Computed values

We ran r2SCAN+SOC on electrons in SrHfSi3O9 [P-6c2] and found that its thermoelectric power at 900 K and a carrier density of 1e+18 cm⁻³ is -553 μV K⁻¹, its thermoelectric power at 900 K and a carrier density of 1e+19 cm⁻³ is -356 μV K⁻¹, its thermoelectric power at 900 K and a carrier density of 1e+20 cm⁻³ is -173 μV K⁻¹ and its thermoelectric power at 900 K and a carrier density of 1e+21 cm⁻³ is -48 μV K⁻¹. When Rb2UO2Cl4·2H2O [#2] is calculated with DFT (r2SCAN), the specific heat at constant volume at 298 K is 0.464 kJ/(kg K). We ran DFT (r2SCAN) on LaRh2Sn2 [P4/nmm] and found that its critical temperature Tc (Coulomb pseudopotential μ* = 0.10) is 1.6 K and its critical temperature Tc (Coulomb pseudopotential μ* = 0.16) is 0.57 K. We ran r2SCAN+rVV10 and r2SCAN on Ag1 Ge1 In1 S4 [#82] and found that its maximum longitudinal piezoelectric modulus e is 0.30 C m⁻², its effective d33 along the optimum direction is 8.2 pC/N, its highest piezoelectric d constant for shear deformation is 22.7 pC/N, its magnitude of the hydrostatic piezoelectric coefficient dh is 0.0 pC/N, its largest longitudinal open-circuit electric field per unit uniaxial stress is 99.0 mV m/N and its highest thickness coupling coefficient k_t² is 1.8 %.